Computed values

When a B interstitial defect (Bᵢ) in Mo₃Si (Pm3̄n) (in 1 bar B₂H₆ + 1 bar H₂, provided no compound precipitates) is calculated with RPBE on rescaled r2SCAN geometries (remark: not checked against measurements), the log10 of the boron solubility (atoms per host atom) at 100 °C is -36.3, the log10 of the boron solubility (atoms per host atom) at 400 °C is -17.5 and the log10 of the boron solubility (atoms per host atom) at 800 °C is -8.7.
When a B interstitial defect (Bᵢ) in MoSi₂ (I4/mmm) (in 1 bar B₂H₆ + 1 bar H₂, provided no compound precipitates) is calculated with PBEsol on rescaled r2SCAN geometries (remark: not checked against measurements), the log10 of the boron solubility (atoms per host atom) at 100 °C is -21.0, the log10 of the boron solubility (atoms per host atom) at 400 °C is -9.5 and the log10 of the boron solubility (atoms per host atom) at 800 °C is -4.0.
We ran r2SCAN+rVV10 on rescaled r2SCAN geometries on interstitial B in Ta4N5 (I4/m) (under 1 bar each of B2H6 and H2, if no compound forms) (remark: not checked against measurements) and found that its log10 of the boron solubility (atoms per host atom) at 100 °C is -32.6, its log10 of the boron solubility (atoms per host atom) at 400 °C is -15.9 and its log10 of the boron solubility (atoms per host atom) at 800 °C is -8.1.